At the r2SCAN level, TiNiIrZn intermetallic in I-4m2, No. 119 shows a wavelength (dip in reflectance) of 410 nm and a reflectance (dip in reflectance) of 50 %.